Simulation summary

Crystal & Symmetry & System & Theory & Remark & Result \\
\hline
Ga3Ge2 & R-3m & (10-11) surface, 10.5 Å film & rev-vdW-DF2 & - & electronic density of states near the Fermi level (within about 0.2 eV) 0.403 states/eV per atom \\
Li3As (lithium arsenide) & Pm-3m & (111) facet, film thickness 6.8 Å & RPBE & - & electronic density of states near the Fermi level (within about 0.2 eV) 0.390 states/eV per atom \\
(010)-oriented Ca2GaSn surface & Amm2 & film thickness 9.1 Å & PBEsol & - & electronic density of states near the Fermi level (within about 0.2 eV) 0.447 states/eV per atom \\
Si2CGe & R3m & (11-20) surface, 6.8 Å film & PBEsol & - & electronic density of states near the Fermi level (within about 0.2 eV) 0.282 states/eV per atom \\
ordered Zr0.5Ti0.5Si & - & thin (100)-oriented layer, approximately 10 Å thick, indexed in the unit cell of the ordered structure & r²SCAN & - & electronic density of states near the Fermi level (within about 0.2 eV) 0.527 states/eV per atom \\
B2 LuAu & Pm-3m & (110) surface, 14.8 Å film & r²SCAN & doubtful & electronic density of states near the Fermi level (within about 0.2 eV) 0.648 states/eV per atom \\
(111)-oriented fcc gold surface & - & film thickness 11.8 Å & PBEsol & - & electronic density of states near the Fermi level (within about 0.2 eV) 0.308 states/eV per atom \\
(11-20)-oriented ScVC2 surface & R-3m & film thickness 7.7 Å & WC & - & electronic density of states near the Fermi level (within about 0.2 eV) 0.412 states/eV per atom \\
ZrMoN2 & P-6m2 & (11-20) surface, 8.8 Å film & PBEsol & - & electronic density of states near the Fermi level (within about 0.2 eV) 0.498 states/eV per atom \\
ordered NiGe0.5Si0.5 & - & thin (001)-oriented layer, approximately 12 Å thick, indexed in the unit cell of the ordered structure & PBEsol & - & electronic density of states near the Fermi level (within about 0.2 eV) 0.449 states/eV per atom \\
(100)-oriented WGeSi surface & Cmmm & film thickness 9.2 Å & r²SCAN & doubtful & electronic density of states near the Fermi level (within about 0.2 eV) 0.475 states/eV per atom \\
(100)-oriented IrNiGaBi surface & Pmn21 & film thickness 5.9 Å & r²SCAN & - & electronic density of states near the Fermi level (within about 0.2 eV) 0.613 states/eV per atom \\
(110)-oriented β-tin surface & I41/amd & film thickness 8.2 Å & PBEsol & - & electronic density of states near the Fermi level (within about 0.2 eV) 0.667 states/eV per atom \\
VC (vanadium carbide) & - & thin (001)-oriented layer, thickness: approx. 8 Å & r²SCAN & - & electronic density of states near the Fermi level (within about 0.2 eV) 0.584 states/eV per atom \\
(010)-oriented CoNiGe2 surface & Pmn21 & film thickness 21.3 Å & PBE & - & electronic density of states near the Fermi level (within about 0.2 eV) 0.618 states/eV per atom \\
FeSe (iron selenide) & - & thin (10-10)-oriented layer, around 10 angstroms thick, outermost selenium swapped out for sulfur & PBE & - & electronic density of states near the Fermi level (within about 0.2 eV) 1.130 states/eV per atom; degree of spin polarisation around EF -36.86 %; largest single-site spin moment (m_max) 2.370 μB \\
CuSn4AuBi4 & C2 & (100) surface, 6.6 Å film & r²SCAN & doubtful & electronic density of states near the Fermi level (within about 0.2 eV) 0.336 states/eV per atom \\
(110)-oriented delta-hafnium nitride surface & - & film thickness 9.6 Å & PW91 & - & electronic density of states near the Fermi level (within about 0.2 eV) 0.438 states/eV per atom \\
Ti2Sn & P63/mmc & (11-20) surface, 9.4 Å film & PBE & - & electronic density of states near the Fermi level (within about 0.2 eV) 0.947 states/eV per atom \\
In (indium) & I4/mmm & - & PBE & - & electronic density of states near the Fermi level (within about 0.2 eV) 0.463 states/eV per atom; average vF 14.38 10⁵ m/s \\
Li2AgCd & - & thin (100)-oriented layer, around 11 Å thick, {110} surface in the parent cubic setting, substitutional Au on the outermost Ag sites & LDA & doubtful & electronic density of states near the Fermi level (within about 0.2 eV) 0.384 states/eV per atom \\
ordered Ga0.5Al0.5 & R-3m & - & r²SCAN & - & electronic density of states near the Fermi level (within about 0.2 eV) 0.373 states/eV per atom; average vF 14.88 10⁵ m/s \\
ThPd2Si2 & I4/mmm & (100) surface, 10.4 Å film & r²SCAN & - & electronic density of states near the Fermi level (within about 0.2 eV) 0.619 states/eV per atom \\
(010)-oriented VWCo2Si2 surface & Pmc21 & film thickness 13.6 Å & r²SCAN & - & electronic density of states near the Fermi level (within about 0.2 eV) 0.856 states/eV per atom \\
CaMnSn & P4/nmm & - & PBEsol & not the ground state & electronic density of states near the Fermi level (within about 0.2 eV) 0.777 states/eV per atom; degree of spin polarisation around EF -20.20 %; largest single-site spin moment (m_max) 3.475 μB \\
(001)-oriented AgAl5 surface & P2/m & film thickness 6.9 Å & LDA & - & electronic density of states near the Fermi level (within about 0.2 eV) 0.507 states/eV per atom \\
CoCuGeSi & Pmn21 & - & LDA & - & electronic density of states near the Fermi level (within about 0.2 eV) 0.369 states/eV per atom \\
(11-20)-oriented MnFeNi surface & P3m1 & film thickness 6.1 Å & PBE & doubtful & electronic density of states near the Fermi level (within about 0.2 eV) 1.606 states/eV per atom \\
AgCu & R-3m & (11-20) surface, 6.9 Å film & r²SCAN & - & electronic density of states near the Fermi level (within about 0.2 eV) 0.318 states/eV per atom \\
EuO & Fm-3m & - & PBEsol & doubtful & electronic density of states near the Fermi level (within about 0.2 eV) 0.764 states/eV per atom; degree of spin polarisation around EF 82.38 % \\
(11-20)-oriented TiCrCN surface & R3m & film thickness 4.4 Å & PBEsol & not the ground state & electronic density of states near the Fermi level (within about 0.2 eV) 0.609 states/eV per atom; degree of spin polarisation around EF 12.57 %; largest single-site spin moment (m_max) 0.900 μB \\
(001)-oriented Ni3Bi4 surface & C2/m & film thickness 16.3 Å & r2SCAN+rVV10 & - & electronic density of states near the Fermi level (within about 0.2 eV) 0.553 states/eV per atom \\